Calculations on BiCuS(0 1 -1) [P1] with r2SCAN yield a surface energy σ of 0.30 J/m².
Calculations on WMoTeSe3(0 2 1) [Pmn21] with r2SCAN (remark: may be polar) yield a surface energy σ of 0.79 J/m².
With r2SCAN, we obtain for the (001) surface of Mg15BeO16 [P42/mmc] a surface energy σ of 0.05 J/m².
With r2SCAN+rVV10, we obtain for the (10-1) surface of LiMg2CdAlS5 [C2] a surface energy σ of 0.74 J/m².
Calculations on PtMo2N3(10-11) [P-6m2] with r2SCAN yield a surface energy σ of 2.29 J/m².
Calculations on Sr5Cu6O8(1 1 0) [Im-3m] with r2SCAN (remark: perhaps lowered by a distortion) yield a surface energy σ of 0.80 J/m².
Calculations on MnRhPdIn(1 0 0) [P21/m] with r2SCAN yield a surface energy σ of 1.42 J/m².
Calculations on anatase-type ZrO2(1 0 1) with r2SCAN yield a surface energy σ of 0.97 J/m². In the lab, ZrO2 (monoclinic, P21/c) shows a mean surface energy of 3.4 J/m² (surface enthalpy, anhydrous surface, averaged over facets, calorimetry on nanoparticles).
With r2SCAN, we obtain for Cs3Ge13Si4(3 1 1) [Fd-3m] (remark: perhaps lowered by a distortion) a surface energy σ of 0.34 J/m².
With r2SCAN+rVV10, we obtain for LaLuSe3(0 2 3) [Cmcm] a surface energy σ of 0.81 J/m².
Calculations on the (021) surface of HfAlSi [Cmcm] with r2SCAN yield a surface energy σ of 1.63 J/m².
With r2SCAN, we obtain for YNi3Cu2(11-21) [P6/mmm] (no spin) a surface energy σ of 1.85 J/m².
With r2SCAN, we obtain for the (10-1) surface of CdSe3I2 [P-1] a surface energy σ of 0.05 J/m².
With r2SCAN, we obtain for the (0001) surface of RuIr [P-6m2] a surface energy σ of 2.70 J/m².
With r2SCAN, we obtain for Pb2HfSnO6(01-12) [R3] (remark: may be polar) a surface energy σ of 1.01 J/m².
With r2SCAN+rVV10, we obtain for the (111) surface of In2SbTe [P4/mmm] a surface energy σ of 0.52 J/m².
With r2SCAN, we obtain for B6AsP5(21-30) [P31m] a surface energy σ of 1.60 J/m².
Calculations on the (110) surface of K4SnSe4 [P-421c] with r2SCAN+rVV10 yield a surface energy σ of 0.28 J/m².
With r2SCAN, we obtain for TmHfN2(10-12) [P63/mmc] a surface energy σ of 1.95 J/m².
With r2SCAN, we obtain for BiNbO4(1 1 0) [P2/c] a surface energy σ of 0.56 J/m².
With r2SCAN+rVV10, we obtain for CdGeAs2N4(0 0 1) [P21] a surface energy σ of 0.15 J/m².
With r2SCAN, we obtain for BaPtAs2(0 6 1) [Cmcm] a surface energy σ of 0.62 J/m².
With r2SCAN, we obtain for the (20-21) surface of Ni3Ga2Ge [P-6m2] (no spin) a surface energy σ of 1.66 J/m².
With r2SCAN, we obtain for Ti7WRu6(40-41) [R-3] a surface energy σ of 3.04 J/m².